Calculated properties

surface of dried amorphous SiO2, with exposed Si atoms under strain and 1.4 free OH per square nanometre, C atom (in C5H9O2; bonded to 2 O and C) of reacted tBuCOOH (split into C5H9O2 (on Si) and H (on O)), coverage 0.69 per nm²
functional: r²SCAN on r²SCAN+rVV10 geometries
remark: one small patch, and a learned potential made the glass; the surface is metastable, as it has a lower form; other products may be lower
Bader atomic charge q(C) in the electronic ground state: 1.55 e

the gas-phase reaction Ru(chd)(CO)2 + Si(NH2)4 → RuH(NHSi(NH2)3)(chd)(CO)2, second reactant: a molecular model of an amino group; surface modeled: silicon nitride; chd: 1,3-cyclohexadiene
functional: transition-state theory with Eckart tunneling on PBE0-D3(BJ)//ωB97X-D3(BJ)
remark: not checked against measurements
log10 of the high-pressure-limit rate constant (cm³ molecule⁻¹ s⁻¹) at 100 °C: -27.1
log10 of the high-pressure-limit rate constant (cm³ molecule⁻¹ s⁻¹) at 200 °C: -24.7
log10 of the high-pressure-limit rate constant (cm³ molecule⁻¹ s⁻¹) at 300 °C: -23.1
log10 of the high-pressure-limit rate constant (cm³ molecule⁻¹ s⁻¹) at 400 °C: -22.0

amorphous Ta2O5 with 4.7 OH per 100 Å² of surface, reaction pyridine → C5H5N(H)* (in which the surface's O-H bond parts, with what it took from the surface in brackets), 1.27 nm² cell, gas at 10 Pa
functional: transition-state theory on rev-vdW-DF2//r²SCAN+rVV10
remark: this method missed its lab check on sticking probabilities; from a constrained structure, not a true saddle; one patch of a glass that a learned potential made; the slab has a lower form; with estimated vibrations
Arrhenius activation energy for reaction from the adsorbed state (250 °C): 0.22 eV
log10 of the first-order rate constant for reaction of the adsorbed species, in s⁻¹, at 250 °C: 10.3
log10 of the forward turnover frequency in s⁻¹ at 250 °C, neglecting the reverse reaction: 4.4

reaction Mo(CH2CHCH2)Cp(CO)2* → Mo(CH2CHCH2)(CO)2* + (Cp)* on Mo(110) precovered with 2.9 CH2CHCH2 per nm², 1.75 nm² cell
functional: harmonic transition-state theory on r²SCAN+rVV10//rev-vdW-DF2
remark: the same calculation in rev-vdW-DF2 missed its lab check on clean surfaces' barriers; the layer rearranges into a higher form than its reference, and a lower one may exist; an adsorbed state may be short-lived; the search may have missed a lower arrangement of the layer; a lower path may have been missed; only an estimate, as no saddle converged; may be too fast, as any rise to the separated fragments isn't counted; DFT didn't follow the whole path
log10 of the rate constant of the forward reaction in s⁻¹ at 200 °C: -16.6
log10 of the rate constant of the forward reaction in s⁻¹ at 300 °C: -11.1
log10 of the rate constant of the forward reaction in s⁻¹ at 400 °C: -7.2

gas-phase reaction AlH2(hfac) → AlH(hfac) + H, hfac: hexafluoroacetylacetonate
functional: rev-vdW-DF2//PBE0-D3(BJ)
remark: not checked against measurements
enthalpy of reaction at 298 K: 273.5 kJ/mol

bare Mo(110) surface relative to amorphous SiO2 with 4.1 OH nm⁻², initial uptake of tricarbonyl(trimethylenemethane)ruthenium after the inhibitor butanal (100 Pa; a full layer wherever it stays), precursor at 10 Pa
functional: transition-state theory on rev-vdW-DF2//r²SCAN+rVV10 (no better than guessing on published processes)
remark: this method missed its lab check on sticking probabilities; first steps on ideal surfaces, not a film's selectivity; one patch of a glass that a learned potential made; the reference surface relaxed to a lower form; the slab has a lower form; this approach missed its lab check on selectivity; uptake on Mo(110) may be too high
log10(R_Mo(110)/R_SiO2) for uptake at 150 °C: -33.1

w-aluminum nitride, W substitutional on Al (W_Al), with the pure elements as reservoirs
functional: rev-vdW-DF2 with HSE06 band edges
remark: not checked against measurements
defect formation energy with EF halfway between the VBM and CBM: 5.49 eV
stable charge state q at midgap EF: 1 e

underdense amorphous InGaZnO4 of density 4.75 g/cm³, O atom (bonded to 1 In and 2 Zn; 3.60 Å from the defect) at an O vacancy holding one H (charge +1; as H on metal; the missing O was bonded to 2 In and 1 Ga; nearest metals Ga at 1.7 Å, In at 2.1 Å, Zn at 3.3 Å, In at 3.4 Å and In at 3.6 Å)
functional: r²SCAN
remark: not checked against measurements; a learned potential made the glass; includes a lasting rearrangement of the glass; without the cell's charged background, about 0.2 eV higher per unit of positive charge; with the core hole its sign may differ
O 1s XPS binding energy shift (initial-state approximation) referenced to the mean of all O sites in the defect-free film: -0.67 eV
initial-state O 1s core-level shift (CLS) from the same atom's binding energy in the pristine structure: -0.08 eV